DFT results

HSE06 hybrid DFT predicts that Sn5PbSiO8 in No. 44 (remark: doubtful: it includes the strain energy of another functional's geometry) has an energy relative to the composition-weighted average of Sn6SiO8 and Pb6SiO8 in their F-43m forms of -9.183 meV/atom.